Calculated properties

Task: estimate the r2SCAN+rVV10 result for C$_8$H$_{13}$I$_2$NO (P2$_1$).
Answer: V$_{zz}$(O) -18.0 ×10²¹ V/m², O quadrupolar asymmetry parameter η$_Q$ 0.26, magnitude of the O quadrupole coupling constant 11.1 MHz, highest O NQR frequency 3.30 MHz, V$_{zz}$(N) 2.22 ×10²¹ V/m² and N quadrupolar asymmetry parameter η$_Q$ 0.93

Q: What does DFT-HSE06 give for C$_{13}$H$_{11}$Cl$_2$NO$_2$S (P$\bar{1}$)?
A: The theoretical min. direct gap is 4.31 eV and the theoretical E$_g$^SOC is 4.27 eV.

Q: What does DFT-r2SCAN give for AgMnOS (P4/nmm)?
A: The V$_{zz}$(O) is -2.13 ×10²¹ V/m², the O quadrupolar asymmetry parameter η$_Q$ is 0.00, the magnitude of the O quadrupole coupling constant is 1.32 MHz, the highest O NQR frequency is 0.396 MHz, the V$_{zz}$(S) is -6.50 ×10²¹ V/m² and the S quadrupolar asymmetry parameter η$_Q$ is 0.00.

Q: What does DFT-r2SCAN give for Li$_6$CaBr$_8$ (Fm$\bar{3}$m)?
A: The splitting of the top two valence bands is 0.00 eV.

Q: What does DFT-r2SCAN give for Sc$_2$Ni$_5$AlB$_2$ (P4/mbm)?
A: The imaginary part of the dielectric constant due to interband transitions at 0.5 eV is 79, the imaginary part of the dielectric constant due to interband transitions at 0.75 eV is 36, the imaginary part of the dielectric constant due to interband transitions at 1 eV is 24, the imaginary part of the dielectric constant due to interband transitions at 1.25 eV is 16, the imaginary part of the dielectric constant due to interband transitions at 1.5 eV is 14 and the imaginary part of the dielectric constant due to interband transitions at 2 eV is 11.

Q: What does DFT-r2SCAN give for Sc$_{11}$Mg$_9$Pt$_4$ (Cmmm)?
A: The mean Bader charge on scandium atoms is 1.19 e and the mean Bader charge on platinum atoms is -3.13 e.

Q: What does DFT-r2SCAN give for CuMgIn$_4$S$_8$ (R3m)?
A: The intraband plasma frequency is 1.23 eV, the Fermi-surface rms average of v$_F$ is 1.92 ×10⁵ m/s, the interconnect figure of merit ρλ is 68.3 ×10⁻¹⁶ Ω m², the lowest free-carrier plasma energy is 1.14 eV, the largest principal value of ω$_p$ is 1.27 eV and the figure of merit ρλ along the optimal transport axis is 64.7 ×10⁻¹⁶ Ω m².

Task: estimate the DFT-r2SCAN result for Li$_2$Sr$_2$Ge$_3$ (Cmcm).
Answer: CIELAB lightness 64, CIELAB a* (+ red, − green) -1, b* -8 and chroma C* 8

Task: estimate the DFT-r2SCAN result for Mg$_5$Pd (P4/mmm).
Answer: imaginary part of the dielectric constant due to interband transitions at 0.5 eV 64, imaginary part of the dielectric constant due to interband transitions at 0.75 eV 81, imaginary part of the dielectric constant due to interband transitions at 1 eV 47, imaginary part of the dielectric constant due to interband transitions at 1.25 eV 38, imaginary part of the dielectric constant due to interband transitions at 1.5 eV 35 and imaginary part of the dielectric constant due to interband transitions at 2 eV 11

Task: estimate the DFT-r2SCAN result for GaAlS$_3$ (Pnma).
Answer: formation energy per atom -1.0 eV/atom

Q: What does r2SCAN+U+rVV10 give for MnIn$_2$SnBr$_6$ (P2$_1$/c)?
A: The magnitude of the In quadrupole coupling constant is 27.6 MHz, the highest In NQR frequency is 4.45 MHz, the V$_{zz}$(Sn) is -1.47 ×10²¹ V/m² and the Sn quadrupolar asymmetry parameter η$_Q$ is 0.96.

Q: What does DFT-r2SCAN give for NaAg(CN)$_2$ (C2/c)?
A: The V$_{zz}$(Na) is 0.35 ×10²¹ V/m², the Na quadrupolar asymmetry parameter η$_Q$ is 0.33, the magnitude of the Na quadrupole coupling constant is 0.875 MHz, the highest Na NQR frequency is 0.445 MHz, the V$_{zz}$(Ag) is -35.0 ×10²¹ V/m² and the Ag quadrupolar asymmetry parameter η$_Q$ is 0.01.

Q: What does DFT-r2SCAN give for ZnCN$_2$ (R$\bar{3}$m)?
A: The density-of-states mass of conduction electrons is 1.5 mₑ, the effective density of states in the conduction band at room temperature is 4.4e+19 per cm³, the CB1–CB2 separation is 4.40 eV, the valence-band hole effective mass is 0.86 mₑ, the m$_h$* (DOS) is 8.0 mₑ and the N$_v$ at room temperature is 5.6e+20 per cm³.

Task: estimate the DFT-r2SCAN result for YAm$_4$O$_9$ (Imm2).
Answer: average Bader volume of Y 13.3 Å³, average Bader volume of Am 16.1 Å³ and average Bader volume of O 13.3 Å³

Task: estimate the DFT-r2SCAN result for Sc$_2$HfB$_6$ (P6/mmm).
Answer: total DOS at the Fermi energy calculated with SOC 0.24 per eV per atom and cohesion energy calculated with SO coupling 6.66 eV/atom

Task: estimate the DFT-r2SCAN result for Ba$_2$Pt$_3$InGa$_4$ (P$\bar{4}$m2).
Answer: total DOS at the Fermi energy calculated with SOC 0.54 per eV per atom

Task: estimate the DFT-r2SCAN result for MnPd4PtAs (P4/mmm).
Answer: reflectivity for light of wavelength 450 nm 57 %, reflectivity for light of wavelength 550 nm 60 %, reflectivity for light of wavelength 633 nm 62 % and reflectivity for light of wavelength 650 nm 62 %

Q: What does DFT-r2SCAN give for Sc$_2$Mg$_3$Ni$_2$ (Cmmm)?
A: The magnitude of the Ni quadrupole coupling constant is 24.9 MHz and the highest Ni NQR frequency is 13.9 MHz.

Task: estimate the DFT-r2SCAN result for Ti$_3$Ni$_2$Pt$_2$As$_4$ (Pm).
Answer: 4s-projected electron count per As site in the occupied bands 1.6, occupied As 4s band centre relative to E$_F$ -12.43 eV, 4p-projected electron count per As site in the occupied bands 3.8 and occupied As 4p band centre relative to E$_F$ -4.68 eV

Task: estimate the DFT-r2SCAN result for Sr$_2$AgIn$_3$Al$_4$ (P$\bar{4}$m2).
Answer: imaginary part of the dielectric constant due to interband transitions at 3 eV 18 and imaginary part of the dielectric constant due to interband transitions at 5 eV 4.4

Q: What does DFT-HSE06 give for BaMn$_3$Fe$_3$O$_{11}$ (Cmcm)?
A: The size of the largest magnetic moment inside any iron atomic sphere is 4.00 μ_B and the size of the largest magnetic moment inside any manganese atomic sphere is 3.29 μ_B.

Task: estimate the DFT-r2SCAN result for CsRh$_2$F$_7$ (C2/c).
Answer: conduction-band effective mass 4.10 mₑ

Task: estimate the r2SCAN+rVV10 result for FrLiSe (P4/nmm).
Answer: density-of-states mass of conduction electrons 0.24 mₑ, effective density of states in the conduction band at room temperature 2.9e+18 per cm³, CB1–CB2 separation 0.12 eV, valence-band hole effective mass 1.5 mₑ, m$_h$* (DOS) 3.6 mₑ and N$_v$ at room temperature 1.7e+20 per cm³

Task: estimate the r2SCAN+rVV10 result for Ba6AgO2 (C2/c).
Answer: V$_{zz}$(O) -0.62 ×10²¹ V/m², O quadrupolar asymmetry parameter η$_Q$ 0.83, magnitude of the O quadrupole coupling constant 0.382 MHz and highest O NQR frequency 0.104 MHz